r²SCAN+rVV10 predicts that NbS2 [R-3m] has a mean atomic volume of 20 Å³ per atom.